Simulation summary

r2SCAN run on amorphous InGaZnO4 cooled from the melt at 3 K/ps, O atom (bonded to 2 In and 1 Zn; 3.73 Å from the defect) at interstitial H (charge -1; as a hydroxyl; nearest metals Ga at 2.4 Å, In at 2.5 Å, Zn at 2.6 Å, In at 2.6 Å and Ga at 3.5 Å) (remark: not checked against measurements; a learned potential made the glass; metals trap two of the electrons, and in HSE06 such forms are almost never as stable as charge +1; includes a lasting rearrangement of the glass; without the cell's charged background, about 0.2 eV higher per unit of positive charge; with the core hole its sign may differ) finished: initial-state chemical shift of the O 1s binding energy from its mean in the defect-free film = -0.24 eV, initial-state chemical shift of the O 1s XPS binding energy from the same atom's defect-free value = -0.10 eV